DFT results

Sc7Co2Se2 (Imm2), (010) surface, 13.8 Å film; r2SCAN; work function: 3.80 eV
(010) KCsC2 surface (Pnma), 11.7 Å thick film; PET-OMat-S (machine-learned potential); surface energy: 0.23 J/m²
Bi2S3O12 (C2/c), Ge dopant on a Bi site (GeBi), substituted fraction x = 1/4; r2SCAN (remark: doubtful: differences from other cells or methods may come from unequal k-meshes, smearings or other settings); largest spin moment on one atom: 0.218 μB
PtY2As2 (P63mc); PET-OMAD-S (machine-learned potential); energy of formation: -1.36 eV per atom
SrMg2H6 (P4/mmm), Sb substituting for Mg, 1 in 8; PBEsol; substitution energy: 3.40 eV
ZnIn7 (Fm-3m), Ni substituting for Zn, 1 in 4; MS1 (remark: doubtful: it includes the strain energy of another functional's geometry); substitution energy: 0.55 eV
ZnCd5S5Se (R3), Te dopant on a S site (TeS) (site 3 of 3), substituted fraction x = 1/10; HSE06; theoretical widest gap near the Fermi level: 1.761 eV; theoretical gap between filled and empty levels: 1.761 eV
MoNa3O3F3 (R3), neutral missing F atom (VF), 30-atom supercell; DSH (remark: doubtful: the result may have an error that comes from the set-up or the analysis); largest spin moment on one atom: 0.435 μB
W3GeSi5, thin (110)-oriented layer, ≈9-Å-thick layer; PBEsol; density of states within about 0.2 eV of the Fermi level: 0.486 states/eV per atom
(11-20) Ti2CSb surface (R-3m), 8.0 Å thick film; r²SCAN+rVV10; density of states within about 0.2 eV of the Fermi level: 0.648 states/eV per atom
Mo2Ti2S5Se3 (P3m1), neutral missing Mo atom (VMo) (next to 3 S and 3 Se), 36-atom supercell; optPBE-vdW; density of states within about 0.4 eV of the Fermi level: 0.450 states/eV per atom
RuIn3 (P42/mnm), (100) surface, 14.0 Å film; r2SCAN; work function: 4.05 eV
UV2O6 (P-31m); HISS; largest spin moment on one atom: 1.211 μB
AgNbHf2 (P4/mmm); PBEsol+DMFT; theoretical band gap: 0.00 eV
BeHgS2 (Pna21); HSE12s; theoretical band gap: 2.69 eV
A15 RhCr3 (Pm-3n); PBEsol+DMFT; largest lasting moment of a d shell in the paramagnet: 0.524 μB; largest instantaneous moment of a d shell: 2.095 μB
SiAs2, neutral missing Si atom (VSi) (site 2 of 2) in a sheet, 48-atom simulation cell, As-rich chemical potentials; SevenNet-l3i5 (machine-learned potential); defect formation energy: 1.04 eV
AlGeO3 (P-31m); PBEsol; volume: 11.7 Å³ per atom
In4Eu, thin (110)-oriented layer, ≈9-Å-thick layer; HISS; work function: 3.71 eV
TiMnLaGe2 (I-4m2); PBEsol; density of states within about 0.2 eV of the Fermi level: 0.598 states/eV per atom; spin polarisation near the Fermi level: -43.29 %; largest spin moment on one atom: 2.238 μB
Zn3HgSeTe3 (Amm2), Ga dopant on a Zn site (GaZn) (next to 1 Se and 3 Te), substituted fraction x = 1/12; r2SCAN; substitution energy: 1.06 eV
Mg5P8 (C2/m), Ca substituting for Mg (site 3 of 3), 1 in 10; PET-MAD-S 1.6 (machine-learned potential); substitution energy: -1.31 eV
delafossite InAgO2 (R-3m), Rh dopant on an Ag site (RhAg), substituted fraction x = 1/7; r²SCAN+rVV10; net spin moment of the cell: 2.004 μB
(11-20) Ni2Y2Te surface (P-6m2), 8.0 Å thick film; PBEsol; surface energy: 1.24 J/m²